{"formula": "B2 InPd", "case": "under biaxial strain of +1% in the (001) plane", "xc": "PBE", "lowest optical phonon at the zone centre (negative if imaginary) [cm⁻¹]": 127.0}
{"formula": "K2OsMoO6", "sg": "P4/mmm", "xc": "PET-OMat-S (machine-learned potential)", "lowest optical phonon at the zone centre (negative if imaginary) [cm⁻¹]": 114.5}
{"formula": "cubic perovskite CaCsCl3", "xc": "LDA", "lowest optical phonon at the zone centre (negative if imaginary) [cm⁻¹]": 52.70}
{"formula": "ZrLi8O6", "sg": "R-3, no. 148", "xc": "PBE", "lowest optical phonon at the zone centre (negative if imaginary) [cm⁻¹]": 186.7, "mean electronic relative permittivity": 3.418, "long-wavelength refractive index (mean over directions)": 1.849, "birefringence (extraordinary less ordinary index)": 0.029}
{"formula": "VTa3Se10", "sg": "Amm2, no. 38", "xc": "PET-MAD-S 1.6 (machine-learned potential)", "lowest optical phonon at the zone centre (negative if imaginary) [cm⁻¹]": -39.40}
{"formula": "PtNi3Ge2Si2", "sg": "Pm", "xc": "SevenNet-l3i5 (machine-learned potential)", "lowest optical phonon at the zone centre (negative if imaginary) [cm⁻¹]": 83.94}
{"formula": "VNb4C2N3", "sg": "P-6m2, no. 187", "xc": "PET-MAD-S 1.6 (machine-learned potential)", "lowest optical phonon at the zone centre (negative if imaginary) [cm⁻¹]": 95.37}
{"formula": "TaMo2N3", "sg": "P-3m1", "xc": "PET-MAD-S 1.6 (machine-learned potential)", "lowest optical phonon at the zone centre (negative if imaginary) [cm⁻¹]": 74.75}
{"formula": "Sn2Ag2C3", "sg": "R3m, no. 160", "xc": "SevenNet-l3i5 (machine-learned potential)", "lowest optical phonon at the zone centre (negative if imaginary) [cm⁻¹]": -42.56}
{"formula": "AlB2-type ZrB2", "sg": "P6/mmm", "xc": "PET-OMAD-S (machine-learned potential)", "lowest optical phonon at the zone centre (negative if imaginary) [cm⁻¹]": 441.5}
{"formula": "Li4WO4", "sg": "I4/m", "xc": "MACE-MPA-0 (machine-learned potential)", "remark": "doubtful: it relaxed to a cell whose proportions differ from the given one's by over 8%", "lowest optical phonon at the zone centre (negative if imaginary) [cm⁻¹]": 176.3}
{"formula": "RuCdSrO4", "sg": "I4mm, no. 107", "xc": "MACE-MPA-0 (machine-learned potential)", "lowest optical phonon at the zone centre (negative if imaginary) [cm⁻¹]": -99.04}
{"formula": "low cristobalite (SiO2)", "case": "[110], [001] shear strain component = +0.75%", "xc": "BKS (force field)", "lowest optical phonon at the zone centre (negative if imaginary) [cm⁻¹]": 102.8}
{"formula": "w-AlN", "observed": "electronic permittivity = 4.6, refractive index = 2.15 (wurtzite, 300 K, infrared)", "xc": "r2SCAN", "lowest optical phonon at the zone centre (negative if imaginary) [cm⁻¹]": 249.5, "mean electronic relative permittivity": 4.201, "long-wavelength refractive index (mean over directions)": 2.050, "birefringence (extraordinary less ordinary index)": 0.046}
{"formula": "TiNi martensite", "case": "under biaxial strain of -1.5% in the (010) plane", "xc": "PBE", "lowest optical phonon at the zone centre (negative if imaginary) [cm⁻¹]": 153.7}
{"formula": "SiCoGe", "sg": "P-62m, no. 189", "xc": "PET-OMat-S (machine-learned potential)", "lowest optical phonon at the zone centre (negative if imaginary) [cm⁻¹]": -114.1}
{"formula": "W6Ta", "sg": "Fmmm, no. 69", "xc": "SevenNet-l3i5 (machine-learned potential)", "lowest optical phonon at the zone centre (negative if imaginary) [cm⁻¹]": 35.34}
{"formula": "Cr3Si", "sg": "Pm-3n, no. 223", "xc": "MACE-MPA-0 (machine-learned potential)", "lowest optical phonon at the zone centre (negative if imaginary) [cm⁻¹]": 181.2}
{"formula": "NiCoAl", "sg": "F-43m", "xc": "EAM (force field)", "lowest optical phonon at the zone centre (negative if imaginary) [cm⁻¹]": 203.5}
{"formula": "ordered In0.5Ga0.5N", "sg": "P-4m2, no. 115", "xc": "PBEsol", "lowest optical phonon at the zone centre (negative if imaginary) [cm⁻¹]": 137.8}
{"formula": "Ca2AuAs", "sg": "Fm-3m", "case": "+3% biaxial strain in the (110) plane, other dimensions held", "xc": "PBE", "lowest optical phonon at the zone centre (negative if imaginary) [cm⁻¹]": 46.64}
{"formula": "VTiS4", "sg": "P-3m1, no. 164", "xc": "PBE+D3(BJ)", "lowest optical phonon at the zone centre (negative if imaginary) [cm⁻¹]": 50.05}
{"formula": "ScOBiS2", "sg": "P4/nmm, no. 129", "xc": "r2SCAN+D3(BJ)", "lowest optical phonon at the zone centre (negative if imaginary) [cm⁻¹]": -30.01}
{"formula": "MoW2", "sg": "P-3m1, no. 164", "case": "(0001) in-plane biaxial strain of +3%, no out-of-plane cell relaxation", "xc": "PBEsol", "lowest optical phonon at the zone centre (negative if imaginary) [cm⁻¹]": 143.9}